First-principles data

cation-deficient wurtzite Zn0.67Mg0.33O with 2.08% of cation sites vacant to compensate Sn on 2.08% of cation sites, single-domain, fully relaxed Zn30Mg16SnO48 supercell, one special quasi-random structure by DFT-LDA (remark: the same calculation in r2SCAN+rVV10 missed its lab check; linear only in small strains; functionals disagree widely) -> piezoelectric constant d33,f of a clamped film (along c) 29.28 pm/V
t-Hf0.5Zr0.5O2:Zn (P42/nmc) with 6.25% Zn on the cation sublattice and 3.12% charge-compensating V_O on the O sublattice, cell and ions relaxed to zero stress, single Hf15Zr15Zn2O62 SQS cell by DFT (PBEsol) (remark: the same calculation in r2SCAN+rVV10 missed its lab check) -> energy relative to the polar Pca21 phase 3.8 meV per formula unit
amorphous InGaZnO4 with a low mass density of 5.53 g cm⁻³, O atom (bonded to 1 In and 2 Ga; 3.42 Å from the defect) at an O vacancy holding one H (charge -1; as H on metal; the missing O was bonded to 1 Ga and 2 Zn; nearest metals Ga at 1.8 Å, Zn at 2.1 Å, Zn at 2.6 Å, In at 2.9 Å and Ga at 3.1 Å) by r2SCAN meta-GGA (remark: such values missed their lab check; a learned potential made the glass; the structure isn't a minimum in HSE06; it may ionize in a larger cell; metals trap two of the electrons, and in HSE06 such forms are almost never as stable as charge +1; includes a lasting rearrangement of the glass) -> quadrupole coupling C_Q of ¹⁷O 4.18 MHz, field-gradient asymmetry η 0.28
Ca/Mo co-doped tetragonal HfO2 (P42/nmc) with 6.25% Ca and 6.25% Mo on the cation sites, cell and ions relaxed to zero stress, single Hf28Ca2Mo2O64 SQS cell by HSE06 on r2SCAN+rVV10 geometries (remark: not checked against measurements; the tetragonal cell is distorted, and is tetragonal only on average) -> theoretical band gap (counting any defect levels) 3.51 eV
Nb on Mo's site in free-standing monolayer 2H-MoTe2 by r2SCAN+rVV10 (remark: depends on the cell's size; such values missed their lab check) -> transition level above valence band (+1/0) -0.21 eV, transition level below conduction band (+1/0) 1.38 eV, transition level relative to the vacuum level (+1/0) -5.29 eV
gas-phase ion-pair process e⁻ + SeCl(SH) → SeCl⁺ + SH⁻ + e⁻ by B2GP-PLYP-D3(BJ)//ωB97X-D3(BJ) (remark: not checked against measurements) -> thermochemical threshold energy at 0 K 9.42 eV
dissociative electron attachment to gas-phase ReCl2 yielding Cl⁻ and ReCl by PBE0-D3(BJ)//ωB97X-D3(BJ) (remark: not checked against measurements; a ground state's spin is unsure) -> thermochemical threshold energy at 0 K 1.10 eV
on Rh(111), the step SiHOC(CH3)(CHC(CH3)(O))(a) → acac(a) + SiH(a), acac: acetylacetonate by rev-vdW-DF2 (remark: not checked against measurements) -> reaction energy (each species adsorbed separately) 0.34 eV
a free-standing (001) film of 6 cation layers cut from polar orthorhombic (Pca21) HfO2, polar axis c, with 1 × (OH⁻ added on the positive face and H⁺ added on the negative face) per 26 Å² cell by r2SCAN on r2SCAN+rVV10 geometries (remark: not checked against measurements; rough, as the bare film leaves this phase) -> energy change from the bare film (per pair of charges put on the faces, taking up H2O, negative if favorable) -0.671 eV
polar orthorhombic (Pca21) ZrO2 with In on 12.5% of the cation sites and Ta on 12.5% of the cation sites, stress-free, one quasi-random Zr24In4Ta4O64 cell, uniform polarization reversal through the tetragonal structure by DFT-LDA (remark: not checked against measurements) -> switching barrier 47.3 meV per formula unit, energy of the reversed state relative to the start, with the dopants left in place 0.5 meV per formula unit, spontaneous polarization (half the charge switched along c) 55.7 μC/cm²
gas-phase dissociation HfF4(thf)⁻ → HfF3(thf) + F⁻, thf: tetrahydrofuran by ωB97M-V//ωB97X-D3(BJ) (remark: not checked against measurements; the ion is at best metastable; a dipole-bound anion wouldn't show in this basis) -> dissociation energy at 0 K 3.28 eV
amorphous In-Zn mixed oxide with a molar In-to-Zn ratio of 5:1, In atom (bonded to 5 O and 1 H; to 6 O without the defect; 1.84 Å from the defect) at an O vacancy holding two H (charge 0; as two H on metals; the missing O was bonded to 4 In and 1 Zn; nearest metals Zn at 1.7 Å, In at 2.4 Å, In at 2.6 Å, In at 2.7 Å and In at 2.7 Å) by LAK on r2SCAN geometries (remark: such values missed their lab check, which had only other elements; a learned potential made the glass) -> quadrupole coupling C_Q of ¹¹⁵In -354 MHz
NH2/NH-terminated a-Si3N4 (4.3 NH2 nm⁻², 4.3 NH nm⁻²), Si atom (in C3H9Si; bonded to 3 C, and to N of the surface) of the adsorbed product of the step N-H* + SiMe3(NMe2) → N-SiMe3* + HNMe2, adsorbate coverage of 0.86 per nm² by HSE06 ΔSCF on r2SCAN+rVV10 geometries (remark: its lab check passed, but had no case like this; one small patch, and a learned potential made the glass; the surface is metastable, as it has a lower form; the product may have lower forms) -> core-level Si 2p3/2 binding energy (from the vacuum level of the adsorbate-free surface, calibrated to one measured line) 104.52 eV, core-level Si 2p3/2 binding-energy shift (relative to the substrate's own line) -0.75 eV
am-Ga2O3, Ga atom (bonded to 4 O; 3.61 Å from the defect) at an O vacancy holding one H (charge -1; as H on metal; the missing O was bonded to 3 Ga; nearest metals Ga at 1.8 Å, Ga at 1.9 Å, Ga at 2.4 Å, Ga at 3.3 Å and Ga at 3.6 Å) by LAK on r2SCAN geometries (remark: such values missed their lab check; a learned potential made the glass; metals trap two of the electrons, and in HSE06 such forms are almost never as stable as charge +1) -> quadrupole coupling C_Q of ⁷¹Ga -21.5 MHz
monoclinic ZrO2 (P21/c), Te on O's site, on the O site with 3 Zr neighbours at a mean 2.09 Å, net spin 0 μB at charge 0 and 1 μB at charge -1 by HSE06 hybrid DFT (remark: from an extrapolated curve; such barriers missed their lab check, and real ones can be far lower) -> classical capture barrier from the configuration-coordinate curves (electron capture at charge 0) 0.04 eV, Marcus capture barrier (electron capture at charge 0) 0.05 eV
gaseous Ge(nacnac)2, nacnac: N,N'-dimethyl-2,4-pentanediiminato by PBE0-D3(BJ) (remark: a ground state's spin is unsure) -> Ge-N distance (centre to ligand) 1.814 Å, intrinsic atomic orbital charge on the central Ge 1.36 e, Bader charge on the central Ge 2.24 e